Simulation summary

crystal & system & theory & remark & ⁷¹Ga C_Q [MHz] \\
\hline
a-Ga$_{2}$O$_{3}$ & Ga atom (bonded to 4 O; 2.39 Å from the defect) at interstitial H (charge +1; as a hydroxyl; nearest metals Ga at 2.4 Å, Ga at 2.5 Å, Ga at 2.5 Å, Ga at 2.6 Å and Ga at 3.0 Å) & HSE06 on r2SCAN geometries & such values missed their lab check; a learned potential made the glass & 23.7 \\